{"compound": "BiSb3SeTe5", "space_group": "Cm", "method": "r²SCAN+D3(BJ)", "calculated smallest direct gap [eV]": 0.322}
{"compound": "Mo2CoNi", "space_group": "I4/mmm", "system": "neutral Mo vacancy, 32-atom cell, from the pure elements", "method": "PBEsol", "E_form [eV]": 2.26}
{"compound": "ε-Ti2N", "space_group": "P42/mnm", "system": "neutral Ti vacancy, 24-atom cell", "method": "r2SCAN", "electronic density of states near the Fermi level (within about 0.4 eV) [states/eV per atom]": 0.557}
{"compound": "ordered OsSbTe0.25S0.75", "space_group": "P1", "method": "B3LYP", "calculated band gap [eV]": 2.10}